First-principles data

We ran SevenNet-l3i5+D3(BJ) (machine-learned potential) on rhombohedral BaTiO3 in R3m (+4.5% shear strain between [0001] and [11-20]) and found that its energy relative to the unstrained cell is 2.776 meV/atom and its shear stress is 1.718 GPa. When ZrTiSiGe in Pm (+0.8% uniaxial deformation along [010]) is calculated with GGA-PBEsol, the density of states within about 0.4 eV of the Fermi level is 0.407 states/eV per atom, the energy relative to the unstrained cell is 0.555 meV/atom and the uniaxial stress, positive in tension is 1.385 GPa. We ran GGA-PBE on MoAg in Cmmm (under biaxial strain of -2% in the (100) plane) and found that its volume is 16.4 Å³ per atom. When InGaAl₂O₆ in R3 is calculated with GGA-PBEsol, the volume is 9.8 Å³ per atom.